Calculated properties

r2SCAN+rVV10 gives LiSbSi₂O₆ (C2/c) a formation energy of -2.55 eV/atom.
optB86b-vdW gives W2TcAsSe5 (Cm) a formation energy of -0.44 eV/atom.
DFT (r2SCAN) predicts that InPtPd₄Si (P4/mmm) has a density of 11.53 g/cm³, a cohesive energy of 4.76 eV/atom and a states at Fermi level of 0.282 per eV per atom.
DFT (r2SCAN) predicts that AlLiC (R3̄m) has a net magnetic moment of 0.00 μB/atom.
phonons alone in r2SCAN, at 300 K predicts that NiPdZn2 (Pmmm) has a mean free path of electrons at 300 K in r2SCAN of 27.1 nm.
DFT (r2SCAN) gives Pd₂RhScH₂ (C2) a volume of 11.1 Å³/atom.
DFT (r2SCAN) gives InBiBa₂O₆ (Fm3̄m) a volume of 15.2 Å³/atom.
DFT (r2SCAN) gives Nb₂BaSi₃O₁₂ (P2₁3) a density of 3.78 g/cm³, an energy above competing phases of 45 meV/atom and a cohesive energy of 6.54 eV/atom.
DFT (r2SCAN) predicts that Na₃K₇Cl₁₀ (Cmmm) has a formation energy of -2.16 eV/atom.
DFT (r2SCAN) predicts that GaInAu₂Mg₂ (P4̄m2) has a net magnetic moment of 0.00 μB/atom.
r2SCAN+D4 gives cadmium phosphorus triselenide (Cd₂P₂Se₆) (R3̄) (remark: without LO-TO splitting) a highest zone-center phonon frequency of 462 cm-1.
DFT (PBEsol) gives MAX-phase SnHf₂N a formation energy of -1.15 eV/atom.
DFT (r2SCAN) predicts that GaRhY (Pnma) has a formation energy of -0.94 eV/atom.
DFT (PBE) gives Ag₅Sr (P6/mmm) a formation energy of -0.20 eV/atom.
r2SCAN+rVV10 gives InGeSe₃ (R3̄) a net magnetic moment of 0.00 μB/atom.
DFT (r2SCAN) predicts that arsenopyrite-type FeAsSe has a formation energy of -0.20 eV/atom.